Calculated properties

Compound & Case & Method & Remark & Bond dissociation energy at 0 K [eV] \\
\hline
reaction Al(OH2)(g) → Al(g) + H2O(g) & - & B2GP-PLYP-D3(BJ)//ωB97X-D3(BJ) & not checked against measurements; a structure keeps a stray imaginary mode; the neutral has a lower form & 0.30 \\
gas-phase C(OH)2 fragmentation yielding C(OH) and OH & - & B2GP-PLYP-D3(BJ)//ωB97X-D3(BJ) & not checked against measurements & 4.57 \\
gas-phase dissociation BCl3(NHMe2) → BCl3 + HNMe2 & - & PBE0-D3(BJ)//ωB97X-D3(BJ) & not checked against measurements & 1.36 \\
the gas-phase dissociation MoO2Br2 → MoO2Br + Br & - & CCSD(T)//ωB97X-D3(BJ) & not checked against measurements; some of this molecule's thresholds have a large triples correction & 3.57 \\
gas-phase dissociation Co(MeCp)2 → Co(MeCp) + MeCp & - & r2SCAN-D4//ωB97X-D3(BJ) & not checked against measurements & 4.05 \\
the gas-phase dissociation GaH2(NiPr2) → GaH(NiPr2) + H & - & B2GP-PLYP-D3(BJ)//ωB97X-D3(BJ) & not checked against measurements & 3.39 \\
the gas-phase dissociation ZnMe(NSi2H6) → ZnMe + NSi2H6 & - & ωB97M-V//ωB97X-D3(BJ) & not checked against measurements & 4.08 \\
removal of one chlorine atom from an isolated AsOCl3 molecule to leave AsOCl2 & - & ωB97M-V//ωB97X-D3(BJ) & not checked against measurements & 2.81 \\
gas-phase dissociation Rh(allyl)(CO) → Rh(CO) + allyl & - & r2SCAN-D4//ωB97X-D3(BJ) & not checked against measurements & 2.91 \\
removal of one fluorine atom from an isolated SnF2(NH2)2 molecule to leave SnF(NH2)2 & - & PBE0-D3(BJ)//ωB97X-D3(BJ) & not checked against measurements & 4.69 \\
gas-phase dissociation GeMe2(NMe2) → GeMe2 + NMe2 & - & ωB97M-V//ωB97X-D3(BJ) & not checked against measurements; a structure keeps a stray imaginary mode & 1.94 \\
the gas-phase dissociation AlH2(PH3) → AlH(PH3) + H & - & r2SCAN-D4//ωB97X-D3(BJ) & not checked against measurements & 2.64 \\
gas-phase dissociation GaH2(SMe) → GaH2 + SMe & - & CCSD(T)//ωB97X-D3(BJ) & not checked against measurements & 3.58 \\
gas-phase dissociation Al(SiMe3)Cl → AlCl + SiMe3 & - & r2SCAN-D4//ωB97X-D3(BJ) & not checked against measurements & 1.23 \\
the gas-phase dissociation Hf(OEt)4 → Hf(OEt)3 + OEt & - & r2SCAN-D4//ωB97X-D3(BJ) & not checked against measurements; a structure keeps a stray imaginary mode & 4.82 \\
gas-phase dissociation Ir(acac)(chd) → Ir(chd) + acac & acac: acetylacetonato, chd: 1,3-cyclohexadiene & B2GP-PLYP-D3(BJ)//ωB97X-D3(BJ) & not checked against measurements & 5.40 \\
gas-phase InCl3(AsH3) fragmentation yielding InCl3 and AsH3 & - & CCSD(T)//ωB97X-D3(BJ) & not checked against measurements & 0.57 \\
removal of one hydrogen atom from an isolated ZrH3 molecule to leave ZrH2 & - & PBE0-D3(BJ)//ωB97X-D3(BJ) & not checked against measurements & 2.94 \\
gas-phase Nb(NH2)4 fragmentation yielding Nb(NH2)3 and NH2 & - & CCSD(T)//ωB97X-D3(BJ) & not checked against measurements & 3.98 \\
gas-phase dissociation c-C4H6F2 → C4H5F2 (SMILES FC1(F)[CH]CC1) + H & parent molecule: 1,1-difluorocyclobutane & PBE0-D3(BJ)//ωB97X-D3(BJ) & not checked against measurements & 4.12 \\
removal of one bromine atom from an isolated SiH2BrI molecule to leave SiH2I & - & CCSD(T)//ωB97X-D3(BJ) & not checked against measurements & 3.82 \\
the gas-phase dissociation SnF2I → SnFI + F & - & B2GP-PLYP-D3(BJ)//ωB97X-D3(BJ) & not checked against measurements & 2.87 \\
the gas-phase dissociation Co(CO)2(NO)(NH3) → Co(CO)(NO)(NH3) + CO & - & B2GP-PLYP-D3(BJ)//ωB97X-D3(BJ) & not checked against measurements & 1.66 \\
removal of one chlorine atom from an isolated VCl3(NCO) molecule to leave VCl2(NCO) & - & PBE0-D3(BJ)//ωB97X-D3(BJ) & not checked against measurements & 3.08 \\